{"compound": "α-cristobalite SiO2(101) with 4.9 single silanols per nm²", "system": "band of the symmetric C-H stretch of CH3 bonded to Si (3 modes per cell) at the reacting site before the step O-SiMe3* + AlMe2(OiPr) → O-AlMe(OiPr)* + SiMe4 (earlier: SiMe3(NMe2) binds at O-H and loses NMe2 as HNMe2), 1.6 nm² cell", "method": "rev-vdW-DF2", "remark": "such values missed their lab check in r2SCAN+rVV10", "intensity-weighted harmonic frequency ΣI_iω_i/ΣI_i [cm-1]": 2931}